compound  space group  system  functional  remark  harmonic frequency [cm⁻¹]  harmonic vibrational frequency with the defect's ¹⁴N replaced by ¹⁵N [cm⁻¹]  harmonic wavenumber ν̃ with the defect's carbon-12 atom replaced by carbon-13 [cm⁻¹]
quartz (silica)  P3$_2$21  pair made of a substitutional N impurity at the O site and a substitutional C impurity at the O site ($\mathrm{N_{O}}$–$\mathrm{C_{O}}$), charge 0, C1 symmetry, local vibrational mode: the 2nd highest of 2, shared by the defect's C and N, in a phonon gap  r²SCAN  its lab check passed, but had no case like this  954  947  942